DFT results

With transition-state theory on HSE06-D3(BJ)//r²SCAN+rVV10, we obtain for the reaction NH3(g) → NH2* + H* (dissociative adsorption; NH2 goes to the B atom and H to the N atom) at two bonded surface atoms (bare B and bare N) on clean GaN(10-10) (1.32 nm² cell) (remark: r2SCAN+rVV10 missed its lab check on barriers; a higher saddle may lie on the way) a log10 of the reaction rate per free site in s⁻¹ from the gas at 1 Torr and 700 °C of 2.1, a log10 of the reaction rate per free site in s⁻¹ from the gas at 1 Torr and 900 °C of 2.2 and a log10 of the reaction rate per free site in s⁻¹ from the gas at 1 Torr and 1100 °C of 2.3.